B3Mo3Ru (No. 63) / r2SCAN / cell volume per atom 10.9 A^3/atom
CdGaSbTe (R3m), Al on Ga's site / the study of a defect (r2SCAN+rVV10, against HSE06's band edges) / defect formation energy at mid-gap under the most favorable growth conditions -0.08 eV